B3LYP-D4/C-PCM gives the third activated complex of the reaction in which HCl splits the gallium–phosphorus bond of GaCl2(H2O)-PH2 (a cluster mimicking GaP) in aqueous solution (3 further explicit waters, etchant at 1 mol/L, its parts already together, a path on which the metal first binds the new group; at this point: Ga-P breaks) a Ga-P distance (bond to the leaving group) of 3.070 Å and a magnitude of the imaginary frequency of 71 cm-1.

B3LYP-D4/C-PCM gives TS1 for aqueous NH3-assisted Ga–P hydrolysis of the GaP model cluster Ga(OH)2(H2O)-PH2 (3 further explicit waters, etchant at 1 mol/L, hydrolysis; at this point: H transfer) a Ga-P distance (bond to the leaving group) of 2.377 Å and a magnitude of the imaginary frequency of 548 cm-1.

B3LYP-D4/C-PCM predicts that the second intermediate in the aqueous oxidation of the Ga-P bond of GaCl2(H2O)-PH2 (a cluster model of GaP) by H2O2 (3 further explicit waters, etchant at 1 mol/L, multistep oxidation; at this point: with the bond whole and no new group other than water on the metal after the oxidant has split) has a Ga-P distance (bond to the leaving group) of 2.399 Å.

B3LYP-D4/C-PCM gives the first intermediate in the aqueous oxidation of the Ga-P bond of Ga(OH)2(H2O)-PH2 (a cluster model of GaP) by H2O2 with H3O⁺ (3 further explicit waters, etchant at 1 mol/L, its parts already together, multistep oxidation; at this point: with the bond whole and no new group other than water on the metal after the oxidant has split) a Ga-P distance (bond to the leaving group) of 2.403 Å.

B3LYP-D4/C-PCM predicts that the first transition state for Ga–P bond cleavage in Ga(OH)2(H2O)-PH2 (GaP cluster model) by HCl in water (3 further explicit waters, etchant at 1 mol/L, its parts already together, a path on which the metal first binds the new group; at this point: Ga-Cl forms) (remark: the vibrations don't confirm a saddle) has a Ga-P distance (bond to the leaving group) of 2.320 Å, a magnitude of the imaginary frequency of 16 cm-1, a Ga-Cl distance (forming bond) of 3.253 Å and an angle between the forming bond and the bond to the leaving group of 90 degrees.